compound & symmetry & system & method & calculated widest DOS gap near the Fermi level E$_F$ [eV] & calculated HOMO-LUMO gap [eV] & measured \\
\hline
monoclinic ordered Ga$_{0.75}$Al$_{0.25}$N & Pm, monoclinic & neutral Al-on-Ga antisite defect (AlGa) (site 1 of 3), 32-atom cell & PBE & 2.550 & 2.550 & Ga0.75Al0.25N (alloy): optical gap 4.2 eV (film, nanostructure, 10 K, approximate absorption edge, waveguide layer in GaN quantum dot heterostructure, photoluminescence excitation) \\